| compound | symmetry | case | method | result |
|---|---|---|---|---|
| ZnGeN2 | R3m | neutral germanium antisite on the zinc site, 28-atom cell, chemical potentials of the pure elements | DFT (r2SCAN) | formation energy 1.5 eV |
| Cu2Ag2O3 | Fddd | phosphorus on the oxygen site (next to 4 Cu), substituted fraction x = 1/12 | hybrid DFT (HSE06) | net spin moment of the cell 3 μB; largest spin moment on one atom 0.672 μB |